r2SCAN meta-GGA predicts that W replacing Si at the Si-terminated 3C-SiC(111)/C54 TiSi2(001) coincidence interface (substituting on the most compressed Si site, one solute atom per 0.59 nm², matched at 3:7 surface cells, rotated by 10.7°, SiC strained by 1.6% and 1%, with a the shortest axis and c the longest) (remark: not checked against measurements; an idealized interface, with no sites tried inside the SiC) has a segregation energy relative to a substitutional site in bulk TiSi2 (negative = favorable segregation) of -1.77 eV.
r2SCAN meta-GGA gives Zr substituting for Ti at the (113) twin boundary in C54 TiSi2 (substituting for Ti 1.2 Å from the boundary plane, one solute atom per 0.72 nm², with a the shortest axis and c the longest) (remark: not checked against measurements) a segregation energy relative to a substitutional site in bulk TiSi2 (negative = favorable segregation) of -0.33 eV.
rev-vdW-DF2 gives Co replacing Si at the bilayer graphene/C54 TiSi2(001) coincidence interface (one solute atom per 0.59 nm², matched at 1:4 surface cells, rotated by 0.1°, graphene strained by -2.8% and -3.4%, with a the shortest axis and c the longest) (remark: not checked against measurements; an idealized interface, with no sites tried inside the graphene) an E_seg,min (from a substitutional site in bulk TiSi2, negative if bound) of -2.14 eV.
r2SCAN meta-GGA gives Cl substituting for Si at the coincidence interface of C54 TiSi2(001) with bcc Ta(110) (substituting for Si 0.8 Å from the interface plane, one solute atom per 1.18 nm², matched at 6:15 surface cells, rotated by 10.7°, Ta strained by 1.6% and 0.2%, with a the shortest axis and c the longest) (remark: not checked against measurements; an idealized interface, with no sites tried inside the Ta) a segregation energy relative to a substitutional site in bulk TiSi2 (negative = favorable segregation) of -1.03 eV.
r2SCAN meta-GGA predicts that tantalum substituted for titanium at the coherent interface between C54-phase TiSi2(001) and oxygen-terminated alpha-quartz SiO2(0001) (substituting on the most open Ti site, one solute atom per 0.59 nm², matched at 1:1 surface cells, rotated by 0.1°, SiO2 strained by -2.9% and -3.4%, with a the shortest axis and c the longest) (remark: not checked against measurements; an idealized interface, with no sites tried inside the SiO2) has a segregation energy relative to a substitutional site in bulk TiSi2 (negative = favorable segregation) of 0.48 eV.